Computed values

Within r2SCAN+rVV10, InNaTe$_2$ in #122 is found to have a heat of formation of -0.71 eV atom⁻¹.

CCaCo$_3$ in #221 was studied in r2SCAN, where its heat of formation equals 0.22 eV atom⁻¹.